Calculated properties

PBEsol ΔSCF on r²SCAN+rVV10 geometries run on amorphous HfO2 surface at a coverage of 6.7 OH per nm², surface Hf atom (bonded to 6 O, and to N of the adsorbate; 1.4 Å below the adsorbate-free surface's top heavy atom) beside intact adsorbed ZrCp(NMe2)3, coverage 0.84 per nm² (remark: its lab check passed, but had no case like this; one small patch, and a learned potential made the glass; a bond of the surface opens; less sure for a transition metal in a compound) finished: XPS chemical shift of Hf 4f7/2 from the substrate component = 0.49 eV